First-principles data

1. Al1 Ga1 P2 (No. 156), at 8 GPa: PBEsol V/N 19 Å^3/atom
2. MnSnNP (P3m1), +0.5% uniaxial strain along [1-100]: PBE DOS near E_F (about ±0.2 eV) 0.497 states/eV per atom, mean Fermi velocity ⟨v_F⟩ 3.201 10⁵ m/s, DOS spin polarization near E_F -21.46 %, largest local spin magnetic moment μ_spin 2.486 μ_B
3. Cr1 Mo1 N2 (No. 194), +3.6% biaxial strain in the (0001) plane, other dimensions held: CHGNet 0.3.0 (machine-learned potential) elastic strain energy 37.51 meV atom⁻¹, mean in-plane normal stress in the tension-positive convention 14.30 GPa
4. Al1 In1 N3 Y1 (No. 107): PBE0 calculated VBM–CBM gap 2.5 eV